Simulation summary

With r2SCAN+rVV10 with HSE06 band edges, we obtain for Fm-3m LiBr(100) on F-43m GaP(100) a valence band offset ΔE$_{v}$ (positive if lower in GaP) of -2.45 eV and a conduction band offset ΔE$_{c}$ (positive if lower in GaP) of 1.47 eV.

Calculations on Fm-3m CaS(100) on R-3m RbYS2(0001) with r2SCAN+rVV10 with HSE06 band edges yield a valence band offset ΔE$_{v}$ (positive if lower in RbYS$_{2}$) of -3.02 eV and a conduction band offset ΔE$_{c}$ (positive if lower in RbYS$_{2}$) of -2.85 eV.

Calculations on MgSc$_{2}$S$_{4}$(100) on top of Sm$_{2}$O$_{2}$S(01$\bar{1}$1) with r2SCAN+rVV10 with HSE06 band edges (remark: 4f levels left out) yield a valence band offset ΔE$_{v}$ (positive if lower in Sm$_{2}$O$_{2}$S) of -0.871 eV and a conduction band offset ΔE$_{c}$ (positive if lower in Sm$_{2}$O$_{2}$S) of -2.20 eV.

Calculations on CaO$_{2}$H$_{2}$(0001) on top of MnPS$_{3}$(001) with r2SCAN+rVV10 with HSE06 band edges yield a valence band offset ΔE$_{v}$ (positive if lower in MnPS$_{3}$) of 0.584 eV and a conduction band offset ΔE$_{c}$ (positive if lower in MnPS$_{3}$) of 3.74 eV.